{"compound": "cobalt nickel silicide Co2NiSi6", "space_group": "I4/mmm, No. 139", "system": "(100) facet, 5.6 Å thin film", "method": "WC", "calculated energy gap [eV]": 0.0}
{"compound": "TiMn2Sn", "space_group": "Ama2", "system": "(100) surface, 6.6 Å film", "method": "PW91", "remark": "doubtful: it includes the strain energy of another functional's geometry", "surface energy [J m-2]": 1.3}